Simulation summary

Task: estimate the r²SCAN result for an In atom (bonded to 6 O; to 5 O without the defect; 2.75 Å from the defect) at interstitial H (charge -1; as a hydroxyl; nearest metals Zn at 2.4 Å, Ga at 2.4 Å, Ga at 2.5 Å, Ga at 2.6 Å and In at 2.7 Å) in amorphous InGaZnO4 of low density (5.53 g/cm³) (remark: such values missed their lab check, which had only other elements; a learned potential made the glass; metals trap two of the electrons, and in HSE06 such forms are almost never as stable as charge +1; includes a lasting rearrangement of the glass).
Answer: ¹¹⁵In NMR quadrupolar coupling parameter C_Q -212 MHz and EFG asymmetry parameter η 0.86

Q: What does r²SCAN give for an In atom (with a share of the trapped electrons; neighbours O at 2.09, 2.12, 2.19 and 2.53 Å; nearest metal In at 2.93 Å; 4.32 Å from the defect) at interstitial H (charge -1; as a hydroxyl; nearest metals Ga at 2.5 Å, Ga at 2.6 Å, In at 2.7 Å, In at 2.7 Å and In at 2.8 Å) in non-crystalline In–Ga–Zn oxide with [In]:[Ga]:[Zn] = 2:1:1 (remark: such values missed their lab check, which had only other elements; a learned potential made the glass; metals trap two of the electrons, and in HSE06 such forms are almost never as stable as charge +1; includes a lasting rearrangement of the glass)?
A: The ¹¹⁵In NMR quadrupolar coupling parameter C_Q is -244 MHz and the EFG asymmetry parameter η is 0.54.

Q: What does r²SCAN give for an In atom (bonded to 6 O at 2.12 to 2.35 Å) in non-crystalline In–Ga–Zn oxide with [In]:[Ga]:[Zn] = 3:1:1 (pristine, quenched model 2) (remark: such values missed their lab check, which had only other elements; a learned potential made the glass)?
A: The ¹¹⁵In NMR quadrupolar coupling parameter C_Q is 165 MHz and the EFG asymmetry parameter η is 0.77.

Q: What does r²SCAN give for an In atom (bonded to 4 O at 2.01 to 2.06 Å) in amorphous In2O3 (defect-free, quenched sample 4) (remark: such values missed their lab check, which had only other elements; a learned potential made the glass)?
A: The ¹¹⁵In NMR quadrupolar coupling parameter C_Q is 101 MHz and the EFG asymmetry parameter η is 0.57.

Q: What does LAK on r²SCAN geometries give for an In atom (bonded to 6 O at 2.12 to 2.26 Å) in non-crystalline In–Ga–Zn oxide with [In]:[Ga]:[Zn] = 5:1:6 (pristine, quenched model 4) (remark: such values missed their lab check, which had only other elements; a learned potential made the glass)?
A: The ¹¹⁵In NMR quadrupolar coupling parameter C_Q is -166 MHz.

Task: estimate the LAK on r²SCAN geometries result for an In atom (bonded to 5 O at 2.07 to 2.20 Å) in non-crystalline In–Ga–Zn oxide with [In]:[Ga]:[Zn] = 4:2:3 (pristine, quenched model 6) (remark: such values missed their lab check, which had only other elements; a learned potential made the glass).
Answer: ¹¹⁵In NMR quadrupolar coupling parameter C_Q 240 MHz

Q: What does r²SCAN give for an In atom (bonded to 5 O; to 6 O without the defect; 2.40 Å from the defect) at an O vacancy (charge +2; the missing O was bonded to 2 In and 1 Ga; nearest metals In at 2.3 Å, In at 2.4 Å, Ga at 2.6 Å, Zn at 3.4 Å and Ga at 3.5 Å) in non-crystalline In–Ga–Zn oxide with [In]:[Ga]:[Zn] = 3:1:2 (remark: such values missed their lab check, which had only other elements; a learned potential made the glass)?
A: The ¹¹⁵In NMR quadrupolar coupling parameter C_Q is -176 MHz and the EFG asymmetry parameter η is 0.15.

Task: estimate the LAK on r²SCAN geometries result for an In atom (bonded to 5 O; to 6 O without the defect; 2.46 Å from the defect) at an O vacancy (charge +2; the missing O was bonded to 2 In and 2 Ga; nearest metals In at 2.1 Å, Ga at 2.4 Å, Ga at 2.5 Å, In at 2.5 Å and Ga at 3.6 Å) in amorphous In-Ga oxide (In:Ga = 1:2) (remark: such values missed their lab check, which had only other elements; a learned potential made the glass; the sign means little, as η is near 1).
Answer: ¹¹⁵In NMR quadrupolar coupling parameter C_Q 242 MHz

Task: estimate the LAK on r²SCAN geometries result for an In atom (bonded to 5 O at 2.06 to 2.21 Å) (the 2nd highest in coupling of 3 such) in non-crystalline In–Ga–Zn oxide with [In]:[Ga]:[Zn] = 10:1:1 (pristine, quenched model 1) (remark: such values missed their lab check, which had only other elements; a learned potential made the glass).
Answer: ¹¹⁵In NMR quadrupolar coupling parameter C_Q -174 MHz

Task: estimate the LAK on r²SCAN geometries result for an In atom (bonded to 5 O at 2.07 to 2.17 Å) (the higher in coupling of 2 such) in amorphous In-Ga-Zn oxide (In:Ga:Zn = 5:1:3) (defect-free, quenched sample 4) (remark: such values missed their lab check, which had only other elements; a learned potential made the glass).
Answer: ¹¹⁵In NMR quadrupolar coupling parameter C_Q 265 MHz

Q: What does r²SCAN with semicore states give for an In atom (bonded to 6 O at 2.10 to 2.55 Å) in non-crystalline In–Ga–Zn oxide with [In]:[Ga]:[Zn] = 2:2:1 (pristine, quenched model 7) (remark: such values missed their lab check, which had only other elements; a learned potential made the glass; the sign means little, as η is near 1)?
A: The ¹¹⁵In NMR quadrupolar coupling parameter C_Q is -163 MHz.